the gas-phase ligand exchange Mo(CH2CHCH2)Cp(CO)2 + SiH2I2 → MoCpI(CO)2 + SiH2ICH2CHCH2 was studied in ωB97X-D3(BJ), where its Mo-C distance (reacting bond in the first reactant) equals 2.20 Å, its Mo-C Mayer bond order (reacting bond in the first reactant) equals 1.98, its Hirshfeld charge on the Mo in the first reactant equals 0.38 e, its Si-I distance (reacting bond in the second reactant) equals 2.41 Å, its Si-I Mayer bond order (reacting bond in the second reactant) equals 1.18 and its Hirshfeld charge on the Si in the second reactant equals 0.24 e.
Within r2SCAN+rVV10//rev-vdW-DF2, N–O bond scission of NO* to N* + O* over Ir(100) (remark: not checked against measurements) is found to have a reaction energy (each species adsorbed separately) of -0.79 eV.